Simulation summary

Task: estimate the r²SCAN molecular dynamics result for one impact of a neutral 14.3 eV Xe atom on bare Pt(111) (incident at 45° from the normal, on a line that passes 0.70 Å from Pt at the top and 1.57 Å from Pt at the top, slab at 0 K, depths below the host's highest atom, negative above it) (remark: one trajectory, not a mean).
Answer: kinetic energy (KE) of the substrate atoms at a simulation time of 1.3 fs 0.00 eV, kinetic energy (KE) of the substrate atoms at a simulation time of 16.5 fs 0.00 eV, kinetic energy (KE) of the substrate atoms at a simulation time of 30.6 fs 0.00 eV, kinetic energy (KE) of the substrate atoms at a simulation time of 44.8 fs 0.00 eV, kinetic energy (KE) of the substrate atoms at a simulation time of 59 fs 0.01 eV and kinetic energy (KE) of the substrate atoms at a simulation time of 73.8 fs 0.07 eV